Q: What does DFT-r2SCAN give for the Cr_Zn defect in zinc telluride (substitution level 1/16)?
A: The lattice constant a is 6.124 Å, the average distance from the dopant site to its 4 nearest neighbors is 2.704 Å and the volume change per atom is 0.523 %.

Q: What does DFT (LDA) give for tetragonal O4OsRb2 (space group I-42m)?
A: The bulk modulus K is 19 GPa.

Q: What does HISS give for orthorhombic calcium zirconium oxide(010) (space group Cmcm) (10.3 Å thick film)?
A: The calculated band gap is 3.34 eV.

Task: estimate the DFT-r2SCAN result for orthorhombic InZn3(010) (space group Cmcm) (12.6 Å thick film).
Answer: electron work function 4.20 eV